Simulation summary

With LAK on r²SCAN geometries, we obtain for 4.5×10²⁰ cm⁻³ P-doped SiC (polytype 3C, F-43m, Si-site dopant fraction 0.926%) (periodic charge-neutral doping, pristine r2SCAN lattice constants, SOC not included) (remark: not checked against measurements) an EF − EC (rigid-band approximation, undoped host at the same electron concentration) of 0.295 eV and a DOS(EF) of the pristine host under equivalent rigid-band electron doping of 2.4e+21 per eV per cm³.